{"compound": "Fe₅Al₆", "space_group": "Immm", "method": "DFT-r2SCAN", "stiffness matrix element C11 [GPa]": 229, "stiffness matrix element C12 [GPa]": 87.7, "stiffness matrix element C13 [GPa]": 105, "stiffness matrix element C22 [GPa]": 198, "stiffness matrix element C23 [GPa]": 76.6, "stiffness matrix element C33 [GPa]": 204}
{"compound": "La₆IrPt₂N", "space_group": "P2₁/c", "method": "DFT-r2SCAN", "average QTAIM atomic volume of La [Å³]": 25.1, "average QTAIM atomic volume of Ir [Å³]": 31.7, "average QTAIM atomic volume of Pt [Å³]": 36.3, "average QTAIM atomic volume of N [Å³]": 16.4}
{"compound": "C5H4AgF3N2O3S", "space_group": "C2/c", "method": "r²SCAN+rVV10", "G [GPa]": 6.6, "Young's modulus of elasticity [GPa]": 17.2, "Poisson ratio": 0.31, "calculated density [g/cm3]": 2.57, "modulus of hydrostatic compression [GPa]": 14.1, "A^U": 1.1}
{"compound": "BaAgGa", "space_group": "P213", "method": "DFT-r2SCAN", "Ba 5d partial density of states at the Fermi level per eV per Ba atom": 0.30, "Ag 4d partial density of states at the Fermi level per eV per Ag atom": 0.025, "Ga 4s partial density of states at the Fermi level per eV per Ga atom": 0.013, "Ga 4p partial density of states at the Fermi level per eV per Ga atom": 0.33}
{"compound": "EuMgH₄", "space_group": "Cmc2₁", "method": "DFT-r2SCAN", "Pugh's ductility index (B/G)": 1.45, "longitudinal sound velocity v_L [km/s]": 4.39, "shear sound velocity [km/s]": 2.63, "Debye-averaged speed of sound [km/s]": 2.91, "θ_D [K]": 382, "minimum lattice contribution to the thermal conductivity [W/m·K]": 1.0}
{"compound": "Rb₃TeO₃F₃", "space_group": "R3", "method": "r²SCAN shifted to the HSE06 gap", "RI (long-wavelength limit)": 1.57, "ion-clamped dielectric constant": 2.46, "n at 589 nm": 1.58, "birefringence in the long-wavelength limit": 0.014, "birefringence Δn at 589 nm": 0.015, "V-number": 51}
{"compound": "TiCu₃Ga", "space_group": "Cmcm", "method": "DFT-r2SCAN", "stiffness matrix element C44 [GPa]": 88.1, "stiffness matrix element C55 [GPa]": 28.4, "stiffness matrix element C66 [GPa]": 106}
{"compound": "La₄RuCl₅", "space_group": "C2/m", "method": "r²SCAN+rVV10", "enthalpy of formation [eV per atom]": -2.0}